First-principles data

r2SCAN + SOC gives holes in Cd2TeS (I-42d) a (S²σ/τ)_max at room temperature of 6.4 ×10¹⁰ W/(m K² s), a (S²σ/τ)_max at T = 600 K of 19 ×10¹⁰ W/(m K² s) and a (S²σ/τ)_max at T = 900 K of 33 ×10¹⁰ W/(m K² s).
r2SCAN+U and HSE06 gives MnTe2O5 (Pbcn) a static dielectric constant of 14.8.